Au₃Ca₆Pd₂Sb (space group Immm) was studied in OFR2, where its average DOS within approximately ±0.4 eV of the Fermi level equals 0.416 states/eV per atom and its energy of mixing ΔE_mix (reference states: Ca₂PdAu and Ca₂SbAu, both in space group Fm-3m) equals 22.10 meV atom⁻¹.
Within r2SCAN meta-GGA, CGaTa₂ MAX phase (space group P6₃/mmc) (+1.2% biaxial strain in the (0001) plane) is found to have a lowest zone-centre optic mode frequency (negative when imaginary) of 64.10 cm-1.
C₂N₂TaZr₃ (space group R-3m) (-3% biaxial strain in the (0001) plane) was studied in r2SCAN meta-GGA, where its lattice strain Δd/d0 of the (0001) planes equals 2.147 %.
O₄PtSi (space group P2/m) was studied in HSE06 hybrid DFT (remark: doubtful: it includes the strain energy of another functional's geometry), where its formation energy equals -1.57 eV atom⁻¹.